[r²SCAN] tetragonal Cl6 Cs2 Mg1 Mn1 (space group I4/mmm), Cl-site Te, on 1 of 18 sublattice sites (remark: doubtful: the run may have ended in a false, metastable or unconverged electronic or spin state): total magnetization of the cell = 16 Bohr magnetons
[LDA] Na2MnSnSe4 (space group I-4), neutral Na vacancy (site 2 of 2), 32-atom cell (remark: doubtful): total magnetization of the cell = 0.158 Bohr magnetons, largest local spin magnetic moment μ_spin = 4.170 Bohr magnetons
[HSE06] cubic Ba1 Gd2 O4 (space group Fd-3m), neutral Ba self-interstitial, 28-site supercell (remark: doubtful): total magnetization of the cell = 56.5 Bohr magnetons, largest local spin magnetic moment μ_spin = 6.866 Bohr magnetons
[SOGGA] rhombohedral Ag1 As1 Ni2 O6 (space group R3), Ag-site Pb, on 1 of 4 sublattice sites: total magnetization of the cell = 8.919 Bohr magnetons, largest local spin magnetic moment μ_spin = 1.540 Bohr magnetons
[LDA] α-quartz GeO2 (space group P3121), Ge-site Bi, on 1 of 9 sublattice sites: total magnetization of the cell = 1 Bohr magnetons, largest local spin magnetic moment μ_spin = 0.241 Bohr magnetons
[GGA-PBEsol] triclinic Bi1 Nb1 O4 (space group P-1), Bi-site Sr (6-fold site), with 25% strontium (remark: doubtful: the moment doesn't fit the electron count, so bands are partly filled on this k-mesh): total magnetization of the cell = 0.556 Bohr magnetons, largest local spin magnetic moment μ_spin = 0.077 Bohr magnetons
[TASK] beta-RbSiH3, neutral H vacancy (site 1 of 2), 30-site supercell: total magnetization of the cell = 0.998 Bohr magnetons, largest local spin magnetic moment μ_spin = 0.287 Bohr magnetons
[GGA-PBEsol] CdHg4Zn3S8 (space group P3m1), neutral Hg vacancy (site 2 of 4), 48-atom cell (remark: doubtful: the moment doesn't fit the electron count, so bands are partly filled on this k-mesh): total magnetization of the cell = 0.653 Bohr magnetons, largest local spin magnetic moment μ_spin = 0.091 Bohr magnetons
[vdW-DF2] tetragonal Co1 Pd2 Pt9 (space group P4/mmm), Co-site Ni, on 1 of 4 sublattice sites (remark: not the ground state; doubtful): total magnetization of the cell = 12.13 Bohr magnetons
[HSE06] monoclinic As5 Ga5 In1 P1 (space group P2), Ga-site Cd (site 2 of 3), on 1 of 10 sublattice sites (remark: doubtful): total magnetization of the cell = 0.000 Bohr magnetons, largest local spin magnetic moment μ_spin = 0.000 Bohr magnetons
[r²SCAN] double perovskite NaLa2RuO6, Na-site Li, on 1 of 4 sublattice sites (remark: not the ground state): total magnetization of the cell = 12 Bohr magnetons, largest local spin magnetic moment μ_spin = 1.759 Bohr magnetons
[GGA-PBEsol] rhombohedral Fe1 La2 Li1 O6 (space group R-3), Fe-site Bi, on 1 of 4 sublattice sites (remark: not the ground state): total magnetization of the cell = 9 Bohr magnetons, largest local spin magnetic moment μ_spin = 2.234 Bohr magnetons
[r²SCAN+rVV10] orthorhombic Ni1 O4 S1 (space group Cmcm), neutral Ni self-interstitial, 36-site supercell (remark: not the ground state): total magnetization of the cell = 12 Bohr magnetons, largest local spin magnetic moment μ_spin = 1.598 Bohr magnetons
[HLE16] SiO2 (space group C2/m), Ag substituting for Si (site 2 of 3), 1 in 12: total magnetization of the cell = 1 Bohr magnetons, largest local spin magnetic moment μ_spin = 0.437 Bohr magnetons
[r²SCAN+D3(BJ)] triclinic H1 O4 Rb1 Se1 (space group P1), O-site F (site 5 of 12), with 4.17% fluorine: total magnetization of the cell = 1 Bohr magnetons, largest local spin magnetic moment μ_spin = 0.234 Bohr magnetons
[DD-RSH-CAM] tetragonal WO3 (space group P4/nmm), W-site Fe, with 25% iron: total magnetization of the cell = 4 Bohr magnetons, largest local spin magnetic moment μ_spin = 1.366 Bohr magnetons
[AM05] monoclinic F6 Li1 V1 (space group C2/m), F-site O (site 2 of 2), with 2.78% oxygen: total magnetization of the cell = 1 Bohr magnetons, largest local spin magnetic moment μ_spin = 0.866 Bohr magnetons
[rVV10] triclinic F5 Ge1 Sb1 (space group P1), Sb-site Sn (site 2 of 2), on 1 of 4 sublattice sites: total magnetization of the cell = 1 Bohr magnetons
[r²SCAN+rVV10] zinc-blende GaN, Ga-site W, on 1 of 16 sublattice sites (remark: doubtful: the moment doesn't fit the electron count, so bands are partly filled on this k-mesh): total magnetization of the cell = 2.312 Bohr magnetons, largest local spin magnetic moment μ_spin = 1.049 Bohr magnetons
[LAK] orthorhombic Cl1 O2 Sb1 Sr1 (space group Cmcm), neutral Sb-on-Sr antisite defect, 30-site supercell: total magnetization of the cell = 1 Bohr magnetons, largest local spin magnetic moment μ_spin = 0.297 Bohr magnetons
[r²SCAN] I2 Zr1, neutral I vacancy (site 1 of 2) in a sheet, 36-site supercell: total magnetization of the cell = 1 Bohr magnetons, largest local spin magnetic moment μ_spin = 0.448 Bohr magnetons
[r²SCAN] Mg2TiO4 (space group P4122), Bi substituting for Mg (6-fold site), 1 in 8: total magnetization of the cell = 0.999 Bohr magnetons, largest local spin magnetic moment μ_spin = 0.717 Bohr magnetons
[r²SCAN] cubic Co2 Fe1 Si1 (space group Fm-3m), Si-site Sb, on 1 of 8 sublattice sites: total magnetization of the cell = 48.79 Bohr magnetons, largest local spin magnetic moment μ_spin = 3.170 Bohr magnetons
[GGA-PBEsol] trigonal As2 In3 P1 (space group P3m1), neutral In vacancy (site 3 of 6), 48-site supercell (remark: doubtful: the moment doesn't fit the electron count, so bands are partly filled on this k-mesh): total magnetization of the cell = 0.544 Bohr magnetons, largest local spin magnetic moment μ_spin = 0.071 Bohr magnetons
[GGA-PBEsol] rhombohedral O1 Pu1 (space group R-3m), neutral Pu vacancy, 28-site supercell: total magnetization of the cell = 4.885 Bohr magnetons, largest local spin magnetic moment μ_spin = 4.199 Bohr magnetons
[r²SCAN] cubic ZrV2O7 (space group Pa-3), vanadium-site W, on 1 of 8 sublattice sites (remark: doubtful): total magnetization of the cell = 0.454 Bohr magnetons, largest local spin magnetic moment μ_spin = 0.268 Bohr magnetons
[r²SCAN] cubic B3 Li1 N6 Sr4 (space group Im-3m), neutral Sr vacancy, 28-site supercell: total magnetization of the cell = 1.926 Bohr magnetons, largest local spin magnetic moment μ_spin = 0.111 Bohr magnetons
[TM] tetragonal As5 Au1 Sr8 (space group I-4), neutral As vacancy (site 2 of 2), 28-site supercell: total magnetization of the cell = 1 Bohr magnetons, largest local spin magnetic moment μ_spin = 0.041 Bohr magnetons
[GGA-PBEsol] tetragonal Fe1 Ir2 Zn1 (space group P4/mmm), Ir-site Mn, on 1 of 16 sublattice sites (remark: doubtful): total magnetization of the cell = 2.772 Bohr magnetons
[optPBE-vdW] rhombohedral La2 O6 Sc1 Y1 (space group R3), La-site Sr (site 2 of 2), on 1 of 6 sublattice sites: total magnetization of the cell = 0.935 Bohr magnetons, largest local spin magnetic moment μ_spin = 0.137 Bohr magnetons
[GGA-PBEsol] monoclinic N8 Si5 Sn1 (space group Pm), Si-site In (site 5 of 5), on 1 of 10 sublattice sites (remark: doubtful: the moment doesn't fit the electron count, so bands are partly filled on this k-mesh): total magnetization of the cell = 0.617 Bohr magnetons, largest local spin magnetic moment μ_spin = 0.159 Bohr magnetons
[HSE12] rhombohedral Mo1 S1 Se9 V4 (space group R3m), neutral Se vacancy (site 3 of 9), 45-site supercell: total magnetization of the cell = 14 Bohr magnetons, largest local spin magnetic moment μ_spin = 1.936 Bohr magnetons